Computed values

According to DFT-r2SCAN, the Rh impurity in the bcc-Mo Σ3(110) twist GB (most stable site, one solute atom per 0.84 nm²) has a minimum Rh-Mo distance from the solute of 2.69 Å, an atoms-in-molecules (AIM) charge of the Rh solute atom of -0.95 e and a Voronoi volume of the Rh solute of 15.9 Å^3.